First-principles data

| formula | symmetry | system | functional | remark | hole mass (harmonic mean over directions) [m_e] |
|---|---|---|---|---|---|
| HfSn3S5Se3 | Pm, no. 6 | two-dimensional (2D) nanosheet, layer count 1 | r²SCAN+rVV10+SOC | - | 0.331 |
| Ga4SeS3 | C2/m, no. 12 | two-dimensional (2D) nanosheet, layer count 1 | r²SCAN+D3(BJ) | doubtful | 3.338 |
| rubidium mercury tin sulfide Rb2Hg3Sn2S8 | P-1, no. 2 | - | HISS+SOC | - | 1.332 |
| La3AgO6 | P2/m | - | r²SCAN+D3(BJ)-ATM | - | 2.254 |